Simulation summary

Within HSE06+D3(BJ), 1T-titanium disulfide (under +2.4% shear between [11̄00] and [112̄0]) (remark: without LO-TO splitting) is found to have a highest zone-center phonon of 415 cm⁻¹.
Within DFT-HSE06, AgZrSe₂ (#164) (remark: without LO-TO splitting) is found to have a highest zone-center phonon of 241 cm⁻¹.
In₅NP₂As₂ (#160) (-0.8% (0001) biaxial strain) was studied in DFT-r2SCAN (remark: without LO-TO splitting), where its highest zone-center phonon equals 510 cm⁻¹.
BaAgSn (#194) was studied in DFT-HSE06 (remark: without LO-TO splitting), where its highest zone-center phonon equals 152 cm⁻¹.
Rb₄Li₂BiSb (#38) (+1.5% [001] uniaxial strain) was studied in DFT-r2SCAN (remark: without LO-TO splitting), where its highest zone-center phonon equals 421 cm⁻¹.
Within DFT-r2SCAN, CaCdHf₂O₆ (#44) (remark: without LO-TO splitting) is found to have a highest zone-center phonon of 803 cm⁻¹.
CaPt₃ZnAl (#10) was studied in vdW-DF (remark: without LO-TO splitting), where its highest zone-center phonon equals 324 cm⁻¹.
Within DFT-HSE06, SrNiSi (#129) (-1% (001) biaxial strain) (remark: without LO-TO splitting) is found to have a highest zone-center phonon of 359 cm⁻¹.
Within SevenNet-0 (machine-learned potential), Ni₂AgAu (#10) (remark: without LO-TO splitting) is found to have a highest zone-center phonon of 238 cm⁻¹.
Within DFT-HSE06, InGa₂N₂As (#44) (remark: without LO-TO splitting) is found to have a highest zone-center phonon of 557 cm⁻¹.
Within GFN1-xTB (tight binding), ordered GaP₀.₂As₀.₈ (#119) (remark: without LO-TO splitting) is found to have a highest zone-center phonon of 313 cm⁻¹.
Within DFT-HSE06, ordered Mg₀.₅Zn₀.₅S₀.₇₅Te₀.₂₅ (#38) (at p = 3 GPa) (remark: without LO-TO splitting) is found to have a highest zone-center phonon of 409 cm⁻¹.
TiMo₃S₄Te₄ (#156) (+0.5% [112̄0] uniaxial strain) was studied in r2SCAN+D3(BJ) (remark: without LO-TO splitting), where its highest zone-center phonon equals 431 cm⁻¹.
WC-type ZrSe was studied in DFT-HSE06 (remark: without LO-TO splitting), where its highest zone-center phonon equals 245 cm⁻¹.
SrPdH2 (R-3m) (on the lattice of BaPdH2) was studied in PET-OMat-S (machine-learned potential) (remark: without LO-TO splitting), where its highest zone-center phonon equals 1770 cm⁻¹.
Within DFT (LDA), In₂PdNi (#123) (under +2.25% shear between [001] and [100]) (remark: without LO-TO splitting) is found to have a highest zone-center phonon of 203 cm⁻¹.